{"compound": "dissociation of adsorbed AlClF2 into AlClF* and F* on Al-terminated ZrAl3(110) (D0₂₃ structure)", "method": "RPBE//rev-vdW-DF2", "activation energy (E_a) relative to the adsorbed reactant state [eV]": 0.45, "transition-state energy relative to the gas-phase reactant [eV]": -1.23}
{"compound": "amorphous Ga-Zn oxide (Ga:Zn = 1:2)", "system": "O atom (bonded to 1 Ga and 2 Zn; 3.85 Å from the defect) at an O vacancy holding two H (charge 0; as two H on metals; the missing O was bonded to 1 Ga and 3 Zn; nearest metals Ga at 1.7 Å, Zn at 2.2 Å, Zn at 2.4 Å, Zn at 2.5 Å and Zn at 3.3 Å)", "method": "LAK on r2SCAN geometries", "remark": "such values missed their lab check; a learned potential made the glass; includes a lasting rearrangement of the glass", "electric quadrupole coupling constant C_Q of the O-17 nucleus [MHz]": 4.83}
{"compound": "amorphous phase of InGaZnO4", "system": "reaction Zn-O + H2 → Zn-H + H-O of one molecule with one Zn-O bond, one representative bond, r = 2.06 Å, attacked atom Zn (neighbors O ×5), leaving atom O (neighbors Zn ×2, In ×2, angles to the bond 84°/115°/138°)", "method": "PBE0-D3(BJ) on r2SCAN+rVV10 geometries", "remark": "not checked against measurements; a learned potential made the glass; the search is unsure in glasses with a metal", "pre-reactive complex energy relative to the separated reactants (free molecule and empty glass) [eV]": 0.50}
{"compound": "Al7BN8", "space_group": "Cm", "system": "Nb on Al's site, an ordered alloy, on the 4b site with 4 N neighbours at a mean 1.90 Å", "method": "DD-RSH-CAM", "d_NN(Nb–N) at q = -1 [Å]": 2.07, "Nb displacement from the ideal lattice site, charge state -1 [Å]": 0.30, "d_NN(Nb–N) at q = -2 [Å]": 2.12, "Nb displacement from the ideal lattice site, charge state -2 [Å]": 0.35, "d_NN(Nb–N) at q = -3 [Å]": 2.03, "Nb displacement from the ideal lattice site, charge state -3 [Å]": 0.32}